triclinic CoFe2AsTe5 (P-1) | r2SCAN+rVV10 | volume 20.2 Å3/atom
alpha-WO3 (P4/nmm), nonmagnetic calculation | r²SCAN | theoretical density 6.90 g/cm³ | crystal binding energy relative to isolated atoms 6.43 eV per atom; vs measured: WO3 (P21/c): cohesive energy = 2439.8 kJ/mol, or 6.3217 eV per atom (standard enthalpy of atomisation at 298 K); WO3 (monoclinic, P21/c): density = 7.2 g/cm³
(Mg, O)-codoped GaN (10^15.7 and 10^18.5 cm⁻³, respectively) grown at 900 °C with anion share 1 under a hydrogen partial pressure of 10^0 bar and post-annealed at 850 °C | VASP (PBEsol with hybrid band edges) (remark: hydrogen from H2 or its compound with the anion, whichever gives it the lower chemical potential) | acceptor level above the valence band maximum 0.529 eV
PbTi2SnO6 (P1) | r2SCAN+rVV10 | volume 14.3 Å3/atom